DFT results

With PET-OMat-S (machine-learned potential), we obtain for LaTaP2Cl2 (R-3m) (under 6 GPa) a volume of 21.3 Å³ per atom.